Simulation summary

thermal ALD of Ru on Ru(0001) from Ru(C6H6)(tmm), then O2, then H2, doses: 10 Pa for 2 s then 100 Pa for 10 s then 100 Pa for 10 s, with 5 s purges, tmm: trimethylenemethane
functional: a mean-field microkinetic model on rev-vdW-DF2 (worse than guessing on published processes)
remark: this model missed its lab check; the model has no sink for the precursor's carbon, so any that stays limits growth; self-limited growth
net Ru growth per cycle (200 °C): 3.3 atoms/nm²
net Ru growth per cycle (300 °C): 4.0 atoms/nm²
net Ru growth per cycle (400 °C): 2.3 atoms/nm²